TiVIr6 in No. 187
functional: r2SCAN
elastic constant C33: 644.4 GPa
elastic constant C44: 152.9 GPa
Poisson's ratio (Hill average): 0.262
longitudinal speed of sound in a polycrystal: 5.600 km/s
transverse speed of sound in a polycrystal: 3.182 km/s
elastic Debye temperature: 436.6 K

UHg2 in P6/mmm, +3.6% biaxial strain in the (0001) plane
functional: LDA
net magnetic moment: 1.04 μB per atom

AlO in No. 92
functional: HLE17
hole mass (harmonic mean over directions): 2.547 m_e

Ba3GeO in Pm-3m
functional: r2SCAN
bulk modulus: 42 GPa